Calculated properties

La₂AlAs₃ (No. 187), at 1.5 GPa by GGA-PBE → density of states within about 0.2 eV of the Fermi energy 0.449 states/eV per atom
KLaTa2O6 (P4/mmm) by LDA → density of states within about 0.2 eV of the Fermi energy 0.272 states/eV per atom
CuGaS2 (P4/mmm), +3% uniaxial strain along [001] by LDA → density of states within about 0.2 eV of the Fermi energy 0.375 states/eV per atom, mean Fermi speed 7.002 10⁵ m/s, total energy per atom referenced to zero strain 7.613 meV/atom, σ (uniaxial, tension positive) 5.004 GPa
CoPtNi2Si4 (Pm) by r²SCAN → density of states within about 0.2 eV of the Fermi energy 0.263 states/eV per atom
Sn₂PbSi (No. 25), (001) in-plane biaxial strain of +0.75% by LDA (remark: doubtful) → density of states within about 0.2 eV of the Fermi energy 0.057 states/eV per atom
CuAl (R-3m) by LDA → density of states within about 0.2 eV of the Fermi energy 0.331 states/eV per atom
Ta₅Nb (No. 10), (001) in-plane biaxial strain of +1% by r²SCAN → density of states within about 0.2 eV of the Fermi energy 1.252 states/eV per atom, total energy per atom referenced to zero strain 2.980 meV/atom, average in-plane normal stress (+ tensile, − compressive) 2.658 GPa
Nb₂CN (No. 123) by LAK → density of states within about 0.2 eV of the Fermi energy 0.443 states/eV per atom, mean Fermi speed 7.809 10⁵ m/s
PdCo₂Si₆ (No. 164), biaxially strained by -4.5% in the (101̄0) plane, cell otherwise fixed by LDA → density of states within about 0.2 eV of the Fermi energy 0.243 states/eV per atom, total energy per atom referenced to zero strain 72.74 meV/atom, average in-plane normal stress (+ tensile, − compressive) -21.58 GPa
HgZnGaSb₂ (No. 10), at 2 GPa by PBE+D3(BJ) → density of states within about 0.2 eV of the Fermi energy 0.394 states/eV per atom
MoTiB₂ (No. 109), in the unit cell of MoMnB₂ by r²SCAN → density of states within about 0.2 eV of the Fermi energy 0.195 states/eV per atom
In₃AlN₃As (No. 6) by vdW-DF2 → density of states within about 0.2 eV of the Fermi energy 0.166 states/eV per atom
CeCu₃GaAl (No. 10), (010) in-plane biaxial strain of -1.2% by LDA (remark: doubtful) → density of states within about 0.2 eV of the Fermi energy 0.947 states/eV per atom
Mn₃Ir (No. 194) by LDA → density of states within about 0.2 eV of the Fermi energy 1.035 states/eV per atom
SnSeTe (No. 156), in the unit cell of PtSeTe by r²SCAN+rVV10 → density of states within about 0.2 eV of the Fermi energy 0.363 states/eV per atom, mean Fermi speed 9.209 10⁵ m/s
WTiO4 (Cmmm), +2.4% shear strain between [100] and [001] by r²SCAN → density of states within about 0.2 eV of the Fermi energy 0.608 states/eV per atom